Computed values

Formula; System; Functional; Remark; Result
amorphous Si3N4 surface with 4.3 NH2 nm⁻² and 4.3 NH nm⁻²; reaction N-H* + BuCCH → N-(BuCCH·H)* (BuCCH = 1-hexyne), surface cell area 1.16 nm², p = 10 Pa; transition-state theory on r2SCAN+rVV10; "this method missed its lab check on sticking probabilities; its edge-sharing tetrahedra may be unusually reactive; one patch of a glass that a learned potential made; the slab has a lower form; with estimated vibrations"; "log10 of the site-normalised net rate (s⁻¹) at 150 °C, parallel reactions not considered -13.9; log10 of the site-normalised net rate (s⁻¹) at 250 °C, parallel reactions not considered -11.5; log10 of the site-normalised net rate (s⁻¹) at 350 °C, parallel reactions not considered -9.9; log10 of the site-normalised net rate (s⁻¹) at 450 °C, parallel reactions not considered -8.7"
a-SiO2 slab with 4.1 surface OH per nm²; "reaction O-H* + Ru(EtCp)(dmpd) → O-Ru(EtCp)* + Hdmpd (Ru(EtCp)(dmpd) = (2,4-dimethylpentadienyl)(ethylcyclopentadienyl)ruthenium) at a full inhibitor layer of (dimethylamino)trimethylsilane (bound by SiMe3(NMe2) + H* → SiC3H9* + C2H7N; 2.8 per nm²), surface cell area 1.45 nm², p = 10 Pa"; transition-state theory on optB88-vdW//r2SCAN+rVV10; "not checked against measurements; from a constrained structure, not a true saddle; one patch of a glass that a learned potential made; the slab has a lower form; with estimated vibrations"; "log10 of the site-normalised net rate (s⁻¹) at 150 °C, parallel reactions not considered -23.3; log10 of the site-normalised net rate (s⁻¹) at 250 °C, parallel reactions not considered -19.2; log10 of the site-normalised net rate (s⁻¹) at 350 °C, parallel reactions not considered -16.4"
model native oxide of Mo: a-MoO3, 4.1 OH nm⁻²; "reaction C3H9OSi* + H* → C3H10OSi at a full inhibitor layer of (dimethylamino)trimethylsilane (bound by SiMe3(NMe2) + H* → SiC3H9* + C2H7N; 2.7 per nm²), slab cell with a surface area of 1.46 nm²"; transition-state theory on HSE06-D3(BJ)//r2SCAN+rVV10; "r2SCAN+rVV10 missed its lab check on layers' densities and losses; an approximate top, which may be no true saddle; one patch of a glass that a learned potential made; the loss may only thin the layer; with estimated vibrations"; "log10 of the site-normalised net rate (s⁻¹) at 150 °C, parallel reactions not considered 3.9; log10 of the site-normalised net rate (s⁻¹) at 250 °C, parallel reactions not considered 5.7; log10 of the site-normalised net rate (s⁻¹) at 350 °C, parallel reactions not considered 7.0; log10 of the site-normalised net rate (s⁻¹) at 450 °C, parallel reactions not considered 7.9"
clean (0001) facet of Ru; "reaction Ru(tmm)(CO)3 → C7H5O3Ru* + H* (by C-H scission; Ru(tmm)(CO)3 = tricarbonyl(trimethylenemethane)ruthenium) at a full inhibitor layer of 1-hexyne (bound by BuCCH → C6H9* + ½ H2; 6.3 per nm²), less one molecule per cell,, surface cell area 1.57 nm², p = 10 Pa"; transition-state theory on rev-vdW-DF2//r2SCAN+rVV10; "not checked against measurements; assumes that the H is carried off; with estimated vibrations"; "log10 of the site-normalised net rate (s⁻¹) at 150 °C, parallel reactions not considered -30.3; log10 of the site-normalised net rate (s⁻¹) at 250 °C, parallel reactions not considered -24.7; log10 of the site-normalised net rate (s⁻¹) at 350 °C, parallel reactions not considered -20.9"
a-HfO2 slab with 6.7 surface OH per nm²; "reaction HfCl4 → HfCl3* + Cl* at a full inhibitor layer of iodoethane (bound by EtI → C2H5* + I*; 1.7 per nm²), less one molecule per cell,, surface cell area 1.19 nm², p = 10 Pa"; transition-state theory on r2SCAN+rVV10; "not checked against measurements; one patch of a glass that a learned potential made; the product can fall back, so it assumes a further step that takes 1 s; with estimated vibrations"; "log10 of the site-normalised net rate (s⁻¹) at 150 °C, parallel reactions not considered -14.3; log10 of the site-normalised net rate (s⁻¹) at 250 °C, parallel reactions not considered -11.4; log10 of the site-normalised net rate (s⁻¹) at 350 °C, parallel reactions not considered -9.5"
bare W(110); "reaction Ru(tmm)(CO)3 → C7H5O3Ru* + H* (by C-H scission; Ru(tmm)(CO)3 = tricarbonyl(trimethylenemethane)ruthenium) at a full inhibitor layer of butanethiol (bound by BuSH → C4H9* + S* + ½ H2; 2.7 per nm²), less one molecule per cell,, 1.48 nm² cell, gas at 10 Pa"; transition-state theory on optB88-vdW//r2SCAN+rVV10; "not checked against measurements; a lower path may exist; from a constrained structure, not a true saddle; no path to this product was searched; other bonds change too; the inhibitors move aside, over an unknown barrier; the top may be a constrained point on the way into the layer; with estimated vibrations"; "log10 of the site-normalised net rate (s⁻¹) at 150 °C, parallel reactions not considered -14.4; log10 of the site-normalised net rate (s⁻¹) at 250 °C, parallel reactions not considered -9.1; log10 of the site-normalised net rate (s⁻¹) at 350 °C, parallel reactions not considered -5.5"
clean (110) facet of Mo; "reaction [C4H9O3P]H* + Hf(NMe2)4 → [C4H9O3P]Hf(NMe2)3* + HNMe2 (Hf(NMe2)4 = tetrakis(dimethylamido)hafnium) at a full inhibitor layer of butylphosphonic acid (bound by BuPO3H2 → PC4H10O3* + ½ H2; 5.9 per nm²), less one molecule per cell,, surface cell area 1.54 nm², p = 10 Pa"; transition-state theory on optB88-vdW//r2SCAN+rVV10; "not checked against measurements; a structure isn't fully relaxed; from a constrained structure, not a true saddle; the final products' energy is unknown; the reference layer relaxed to a lower form; with estimated vibrations"; "log10 of the site-normalised net rate (s⁻¹) at 150 °C, parallel reactions not considered -41.9; log10 of the site-normalised net rate (s⁻¹) at 250 °C, parallel reactions not considered -35.1; log10 of the site-normalised net rate (s⁻¹) at 350 °C, parallel reactions not considered -30.4"
Si0.5Ge0.5(100)-(2×1):Cl (1 Cl per dimer atom); reaction PCl3 → PCl2* + Cl* (opening one of the surface's Si-Ge bonds), surface cell area 1.22 nm², p = 10 Pa; transition-state theory on HSE06-D3(BJ)//r2SCAN+rVV10; "r2SCAN+rVV10 missed its lab check on sticking probabilities; one random arrangement of the alloy; the product can fall back, so it assumes a further step that takes 1 s"; "log10 of the site-normalised net rate (s⁻¹) at 150 °C, parallel reactions not considered -22.0; log10 of the site-normalised net rate (s⁻¹) at 250 °C, parallel reactions not considered -20.0; log10 of the site-normalised net rate (s⁻¹) at 350 °C, parallel reactions not considered -18.9; log10 of the site-normalised net rate (s⁻¹) at 450 °C, parallel reactions not considered -18.0"